Computed values

When the reaction O-H* + Hf(NMe2)4 → O-Hf(NMe2)3* + HNMe2 (Hf(NMe2)4 = tetrakis(dimethylamido)hafnium) at a full inhibitor layer of (dimethylamino)trimethylsilane (bound by SiMe3(NMe2) + H* → SiC3H9* + C2H7N; 2.7 per nm²) on amorphous WO3 with 4.1 OH per nm² (a model of tungsten's native oxide) (1.46 nm² cell, gas at 10 Pa) is calculated with transition-state theory on r²SCAN+rVV10 (remark: not checked against measurements; a surface atom is drawn up, over an unknown barrier; from a constrained structure, not a true saddle; one patch of a glass that a learned potential made; the true top may be higher; with estimated vibrations), the log10 of the attempt frequency for reaction from the adsorbed state in s⁻¹ at 250 °C is 9.9 and the log10 of the rate constant from the adsorbed state in s⁻¹ at 250 °C is -22.2.

We ran transition-state theory on r²SCAN+rVV10 on the reaction [C4H9O3P]H* + MoCl5 → [C4H9O3P]MoCl4* + HCl at a full inhibitor layer of butylphosphonic acid (bound by BuPO3H2 → PC4H10O3* + ½ H2; 5.9 per nm²), less one molecule per cell, on bare Mo(110) (1.54 nm² cell, gas at 10 Pa) (remark: not checked against measurements; each molecule is taken to wait as the bound ion; from a constrained structure, not a true saddle; the adsorbed precursor is ionized, so this holds only at about one per cell; the reference layer relaxed to a lower form; with estimated vibrations) and found that its log10 of the attempt frequency for reaction from the adsorbed state in s⁻¹ at 400 °C is 12.0 and its log10 of the rate constant from the adsorbed state in s⁻¹ at 400 °C is -6.8.

We ran transition-state theory on r²SCAN+rVV10 on the reaction [C6H6N]* + MoO2Cl2 → Cl* + [C6H6N]MoO2Cl at a full inhibitor layer of aniline (bound by aniline → C6H6N* + ½ H2; 4.5 per nm²) on bare TiN(100) (1.78 nm² cell, gas at 10 Pa) (remark: not checked against measurements; from a constrained structure, not a true saddle; its electronic state is in doubt; the top may be a constrained point on the way into the layer; with estimated vibrations) and found that its log10 of the attempt frequency for reaction from the adsorbed state in s⁻¹ at 400 °C is 12.2 and its log10 of the rate constant from the adsorbed state in s⁻¹ at 400 °C is 1.4.

We ran transition-state theory on r²SCAN+rVV10 on the reaction O-H* + Mo(PhEt)2 → O-Mo(PhEt)(PhEt·H)* (Mo(PhEt)2 = bis(ethylbenzene)molybdenum) at a full inhibitor layer of bis(dimethylamino)dimethylsilane (bound by SiMe2(NMe2)2 + H* → SiC4H12N* + C2H7N; 1.8 per nm²) on amorphous Al₂O₃ with 7.2×10¹⁴ OH/cm² (cell footprint 1.11 nm², gas pressure set to 10 Pa) (remark: not checked against measurements; a spectator ligand has slipped on or left its metal; an unconfirmed saddle; crowded by its periodic images; one patch of a glass that a learned potential made; the slab has a lower form; with estimated vibrations) and found that its log10 of the attempt frequency for reaction from the adsorbed state in s⁻¹ at 250 °C is 12.2 and its log10 of the rate constant from the adsorbed state in s⁻¹ at 250 °C is -17.7.

When the reaction O-[C5H15N2Si]* + MoO2Cl2 → O-MoOCl2(O[C5H15N2Si])* at a full inhibitor layer of tris(dimethylamino)(methyl)silane (bound by SiMe(NMe2)3 + H* → SiC5H15N2* + C2H7N; 1.4 per nm²) on amorphous SiO2 with 4.1 OH per nm² (1.45 nm² cell, gas at 10 Pa) is calculated with transition-state theory on r²SCAN+rVV10 (remark: not checked against measurements; a higher saddle may lie on the way; an unconfirmed saddle; one patch of a glass that a learned potential made; other bonds change too; the slab has a lower form; with estimated vibrations), the log10 of the attempt frequency for reaction from the adsorbed state in s⁻¹ at 400 °C is 13.2 and the log10 of the rate constant from the adsorbed state in s⁻¹ at 400 °C is 9.2.

We ran transition-state theory on r²SCAN+rVV10 on the reaction Ru(dmbd)(CO)3 → Ru(dmbd)(CO)3* (between the inhibitors; Ru(dmbd)(CO)3 = tricarbonyl(2,3-dimethylbutadiene)ruthenium) at a full inhibitor layer of (dimethylamino)trimethylsilane (bound by SiMe3(NMe2) → SiC5H14N* + ½ H2; 1.9 per nm²) on Ru (0001), bare (cell footprint 1.57 nm², gas pressure set to 10 Pa) (remark: not checked against measurements; from a constrained structure, not a true saddle; the inhibitors move aside, over an unknown barrier; the top may be a constrained point on the way into the layer; with estimated vibrations) and found that its log10 of the attempt frequency for reaction from the adsorbed state in s⁻¹ at 250 °C is 12.1 and its log10 of the rate constant from the adsorbed state in s⁻¹ at 250 °C is -0.2.

When the reaction MoCl5 → MoCl4* + Cl* at a full inhibitor layer of trimethoxy(propyl)silane (bound by Si(nPr)(OMe)3 + H* → SiC5H13O2* + CH4O; 2.0 per nm²) on amorphous TiO₂ with 4.1×10¹⁴ OH/cm² (cell footprint 1.46 nm², gas pressure set to 10 Pa) is calculated with transition-state theory on r²SCAN+rVV10 (remark: not checked against measurements; from a constrained structure, not a true saddle; one patch of a glass that a learned potential made; the true top may be higher; with estimated vibrations), the log10 of the attempt frequency for reaction from the adsorbed state in s⁻¹ at 400 °C is 11.2, the log10 of the rate constant from the adsorbed state in s⁻¹ at 400 °C is 12.1, the base-10 logarithm of the reverse rate coefficient in s⁻¹ at 400 °C is 8.2 and the log10 of the forward rate per site in s⁻¹ at 400 °C, ignoring the reverse reaction is 3.9.

We ran transition-state theory on r²SCAN+rVV10 on the reaction [C5H7O2]* + HfCl4 → Cl* + [C5H7O2]HfCl3* at a full inhibitor layer of acetylacetone (enol) (bound by Hacac → C5H7O2* + ½ H2; 2.7 per nm²) on bare W(110) (1.48 nm² cell, gas at 10 Pa) (remark: not checked against measurements; a higher saddle may lie on the way; an unconfirmed saddle; with estimated vibrations) and found that its log10 of the attempt frequency for reaction from the adsorbed state in s⁻¹ at 250 °C is 11.8 and its log10 of the rate constant from the adsorbed state in s⁻¹ at 250 °C is 2.7.

When the reaction [C2H3O2]* + MoO2Br2 → Br* + [C2H3O2]MoO2Br at a full inhibitor layer of acetic acid (bound by AcOH + NH2* → C2H3O2* + NH3; 4.3 per nm²), less one molecule per cell, on amorphous Si3N4 with 4.3 NH2 and 4.3 NH per nm² (1.16 nm² cell, gas at 10 Pa) is calculated with transition-state theory on r²SCAN+rVV10 (remark: not checked against measurements; from a constrained structure, not a true saddle; its edge-sharing tetrahedra may be unusually reactive; one patch of a glass that a learned potential made; the slab has a lower form; with estimated vibrations), the log10 of the attempt frequency for reaction from the adsorbed state in s⁻¹ at 400 °C is 13.2 and the log10 of the rate constant from the adsorbed state in s⁻¹ at 400 °C is -3.3.

When the reaction O-[C4H12NSi]* + MoO2Cl2 → O-MoOCl2(O[C4H12NSi])* at a full inhibitor layer of bis(dimethylamino)dimethylsilane (bound by SiMe2(NMe2)2 + H* → SiC4H12N* + C2H7N; 2.3 per nm²) on hydroxylated ZrO₂(1̄11) in the monoclinic phase, with 4.5 bridging OH/nm² (cell footprint 1.33 nm², gas pressure set to 10 Pa) is calculated with transition-state theory on r²SCAN+rVV10 (remark: not checked against measurements; from a constrained structure, not a true saddle; the reference layer relaxed to a lower form; the top may be a constrained point on the way into the layer; with estimated vibrations), the log10 of the attempt frequency for reaction from the adsorbed state in s⁻¹ at 400 °C is 12.2 and the log10 of the rate constant from the adsorbed state in s⁻¹ at 400 °C is -0.9.

When the reaction O-[C3H9Si]* + Hf(NEtMe)4 → O-Hf(NEtMe)3* + [C3H9Si]NEtMe (Hf(NEtMe)4 = tetrakis(ethylmethylamido)hafnium) at a full inhibitor layer of (dimethylamino)trimethylsilane (bound by SiMe3(NMe2) + H* → SiC3H9* + C2H7N; 2.5 per nm²), less one molecule per cell, on amorphous HfO₂ with 6.7×10¹⁴ OH/cm² (cell footprint 1.19 nm², gas pressure set to 10 Pa) is calculated with transition-state theory on r²SCAN+rVV10 (remark: not checked against measurements; crowded by its periodic images; one patch of a glass that a learned potential made; other bonds change too; with estimated vibrations), the log10 of the attempt frequency for reaction from the adsorbed state in s⁻¹ at 250 °C is 8.0 and the log10 of the rate constant from the adsorbed state in s⁻¹ at 250 °C is -4.7.

We ran transition-state theory on r²SCAN+rVV10 on the reaction [C5H4N]* + HfCl4 → Cl* + [C5H4N]HfCl3* at a full inhibitor layer of pyridine (bound by pyridine → C5H4N* + ½ H2; 4.7 per nm²), less one molecule per cell, on Cu (111), bare (cell footprint 1.48 nm², gas pressure set to 10 Pa) (remark: not checked against measurements; from a constrained structure, not a true saddle; with estimated vibrations) and found that its log10 of the attempt frequency for reaction from the adsorbed state in s⁻¹ at 250 °C is 13.1 and its log10 of the rate constant from the adsorbed state in s⁻¹ at 250 °C is 0.9.